## CuNa₂CsO₂ [I4/mmm]
DFT-r2SCAN results
electron band mass: 0.66 mₑ

## Ta₂Sr₄O₉ [P-3c1]
DFT-r2SCAN results
electron band mass: 0.66 mₑ